Calculated properties

| Crystal | Symmetry | Method | Remark | Magnetic moment per atom [μ_B/atom] |
|---|---|---|---|---|
| trigonal V₅Ge | P-3c1 | DFT (r2SCAN) | - | 0.00 |
| tetragonal Cd₈SnGe₇P₁₆ | I-4 | r2SCANh | - | 0.00 |
| triclinic Ag₁₆Si₇CS₂₄ | P1 | r2SCANh | - | 0.00 |
| orthorhombic Ti₃IrN | Cmcm | DFT (PBEsol) | - | 0.00 |
| monoclinic Sc₃AsTe | P2₁/m | r2SCAN+rVV10 | the magnetic order is undecided | 0.00 |
| rhombohedral Cu₄Zn₃Ga₂ | R-3m | r2SCAN+rVV10 | - | 0.00 |
| orthorhombic Ca₄PtGa₃ | Pmm2 | DFT (r2SCAN) | - | 0.00 |
| hexagonal LaAu₆Ga₄ | P-6m2 | DFT (r2SCAN) | - | 0.00 |
| Mn3Al9Sn | P63/mmc | DFT (r2SCAN) | - | 0.00 |
| tetragonal ScMgMo | P4/nmm | DFT (LDA) | - | 0.00 |
| rhombohedral PbSnTeSe | R3m | r2SCAN+rVV10 | - | 0.00 |
| Zr4GaC3 | P63/mmc | DFT (PBEsol) | - | 0.00 |